First-principles data

compound, space group, system, theory, result
tetragonal InAlN2, P-4m2, uniaxial strain ∥ [100]: +1%, optB88-vdW, "energy relative to the unstrained cell 0.884 meV/atom; uniaxial stress, positive in tension 2.135 GPa"
orthorhombic Ru3CoY2P4, C222, ε_biax = +1% in the (001) plane, PET-OMat-S (machine-learned potential), "energy relative to the unstrained cell 2.888 meV/atom; mean in-plane stress, positive in tension 2.855 GPa"
TiVMo2O6, R3, +2.4% biaxial strain in the (0001) plane, PET-OMat-S (machine-learned potential), "energy relative to the unstrained cell 10.03 meV/atom; mean in-plane stress, positive in tension 5.685 GPa"
monoclinic CoAsO4, C2/m, ε_biax = -1.2% in the (100) plane, r2SCAN+D3(BJ), "energy relative to the unstrained cell 5.167 meV/atom; mean in-plane stress, positive in tension -6.811 GPa"